First-principles data

NiSiO<sub>3</sub> (C2/c), (001) surface plane, slab thickness = 4.9 Å / r²SCAN+rVV10 (remark: doubtful: the cells may differ in a second way, such as a distortion that only some of them made, so their differences needn't come from the stated change) / calculated bandgap energy: 0.84 eV
BiF3 (Cmcm), (001) surface, 10.9 Å film / HISS+SOC / calculated bandgap energy: 5.92 eV